Simulation summary

r²SCAN+rVV10 run on a-Nb2O5, reaction Nb-O + H2O → Nb-OH + H-O of one molecule with one Nb-O bond, transition structure for scission of a representative 2.05 Å bond in a 110° Nb–O–Nb bridge, target Nb bound to 7 O, departing O to 2 Nb (remark: a learned potential made the glass; other bonds change too; the attacked bond doesn't fully break) finished: attacked-Nb Bader charge = 2.84 e, partial charge (Bader) on the leaving O = -1.16 e, QTAIM charge of the molecule's O atom = -1.24 e, QTAIM charge of the transferred H atom = 0.62 e